Computed values

We ran DFT (r2SCAN) on LaY3Te4F4 (space group P2/m) and found that its mean atomic volume is 25.4 A^3/atom.
We ran DFT (PBEsol) on Cs3K2AgSb2 (space group R-3m) (remark: without LO-TO splitting) and found that its ω_max(Γ) is 183 cm^-1.